PBE gives In$_{3}$Rh$_{4}$Ce (Cmmm) a K$_{0}$ of 136 GPa.
r2SCAN predicts that Ta$_{8}$Li$_{8}$OS$_{15}$ (P3m1) has a density of 6.75 g/cm³, a decomposition energy ΔE$_{d}$ (compound minus competing phases) of 33 meV atom⁻¹ and a cohesion energy of 5.34 eV per atom.